Simulation summary

r2SCAN + harmonic transition-state theory predicts that an N DB (backed by 2 Ga + 1 Al) near the Al2O3/Al0.25Ga0.75N(0001) interface (1.1 Å into the Al0.25Ga0.75N from interface 2, the N face, (000-1), of Al0.25Ga0.75N against Al2O3, total charge 0, reaction: N-H → bare N + H on a nearby anion) (remark: one path at one site in one model; only H's modes are counted, with one too many at the saddle; no tunnelling; not checked against measurements) has a forward kinetic isotope effect, k_H/k_D, at 125 °C of 2.8 and a forward kinetic isotope effect, k_H/k_D, at 400 °C of 1.7. r2SCAN + harmonic transition-state theory predicts that an interface-adjacent O vacancy in the Al2O3/In0.5Ga0.5As(001) heterostructure with a cation-terminated In0.5Ga0.5As surface (2.0 Å into the amorphous Al2O3 from interface 1, the upper cation-terminated (001) face of In0.5Ga0.5As against Al2O3, total charge +2, reaction: H in the O vacancy + H on a nearby anion → the vacancy + H2) (remark: one path at one site in one model; only H's modes are counted; no tunnelling; not checked against measurements) has a forward kinetic isotope effect, k_H/k_D, at 125 °C of 3.1, a forward kinetic isotope effect, k_H/k_D, at 400 °C of 2.0, a KIE (k_H/k_D) of the reverse reaction at 125 °C of 1.3 and a KIE (k_H/k_D) of the reverse reaction at 400 °C of 1.5. r2SCAN + harmonic transition-state theory gives oxygen vacancy near the Al2O3/Si(001) interface (6.7 Å into the amorphous Al2O3 from interface 1, the upper (001) face of Si against Al2O3, total charge +1, reaction: H in the O vacancy → the vacancy + H on a nearby anion) (remark: one path at one site in one model; only H's modes are counted; no tunnelling; not checked against measurements) a forward kinetic isotope effect, k_H/k_D, at 125 °C of 2.3, a forward kinetic isotope effect, k_H/k_D, at 400 °C of 1.7, a KIE (k_H/k_D) of the reverse reaction at 125 °C of 3.5 and a KIE (k_H/k_D) of the reverse reaction at 400 °C of 2.2. r2SCAN + harmonic transition-state theory gives trivalent Si center back-bonded to two Si atoms and one O atom near the Si(001)/HfSiO4 interface (0.7 Å into the Si from interface 1, the upper (001) face of Si against HfSiO4, total charge 0, reaction: Si• + HF → Si-F + H) (remark: one path at one site in one model; the released atom ends up bonded, not free; only H's modes are counted, with one too many at the saddle; no tunnelling; not checked against measurements) a forward kinetic isotope effect, k_H/k_D, at 125 °C of 2.7, a forward kinetic isotope effect, k_H/k_D, at 400 °C of 1.6, a KIE (k_H/k_D) of the reverse reaction at 125 °C of 1.4 and a KIE (k_H/k_D) of the reverse reaction at 400 °C of 1.2. r2SCAN + harmonic transition-state theory gives a non-defective Hf-O bond near the HfO2-on-Si(001) interface (1.7 Å into the amorphous HfO2 from interface 1, the upper (001) face of Si against HfO2, total charge 0, reaction: among the atoms of Hf-O + H2O, a step that breaks Si-O, Hf-O and O-H and forms Si-O, Si-O and O-H) (remark: one path at one site in one model; a more direct path may be much lower; more than one step, with one saddle converged; only H's modes are counted, with one too many at the saddle; no tunnelling; not checked against measurements) a forward kinetic isotope effect, k_H/k_D, at 125 °C of 1.3 and a forward kinetic isotope effect, k_H/k_D, at 400 °C of 1.1. r2SCAN + harmonic transition-state theory predicts that a Ge dangling bond (backed by three Si) near the interface of SiO2 on relaxed Si0.75Ge0.25(001) (0.5 Å into the Si0.75Ge0.25 from interface 2, total charge 0, reaction: Ge-H → bare Ge + H in a nearby bond) (remark: one path at one site in one model; more than one step, with one saddle converged; only H's modes are counted; no tunnelling; the same calculation in HSE06 missed its lab check) has a forward kinetic isotope effect, k_H/k_D, at 125 °C of 1.9 and a forward kinetic isotope effect, k_H/k_D, at 400 °C of 1.6.